Simulation summary

Q: What does DFT (LDA) give for a (001) film of Ti2Ag (about 12 Å thick, with Hf for the outermost Ti)?
A: The work function φ is 4.45 eV.

Task: estimate the PET-OMat-S (machine-learned potential) result for CdSn2Cl6 in P-31m.
Answer: mean atomic volume 29.2 A^3/atom

Task: estimate the r2SCAN+SOC result for the (010) face of CaPtGa in No. 62 (4.4 Å slab) (remark: doubtful: it includes the strain energy of another functional's geometry).
Answer: γ_surf 0.96 J/m2

Task: estimate the PW91 result for a neutral O vacancy (site 3 of 5) in HfWO5 in Pm (28-atom cell).
Answer: density of states within about 0.4 eV of the Fermi energy 0.169 states/eV per atom

Q: What does PBE+D3(BJ) give for a sheet of In₂SeS in No. 156 (N = 4 layers) (remark: doubtful)?
A: The ionization energy is 5.48 eV.

Q: What does DFT-PBEsol give for TiTaSi₄ in No. 38?
A: The mean atomic volume is 14.2 A^3/atom.

Q: What does DFT-r2SCAN give for the (010) face of SnSi₂CGe₂ in No. 8 (5.5 Å slab) (remark: doubtful: it includes the strain energy of another functional's geometry)?
A: The γ_surf is 0.98 J/m2.

Q: What does DFT-PBE give for Mg₃Ni₁₈Pt₂B₆ in No. 8 (long dopant–dopant distance) (remark: doubtful)?
A: The density of states within about 0.4 eV of the Fermi energy is 0.714 states/eV per atom.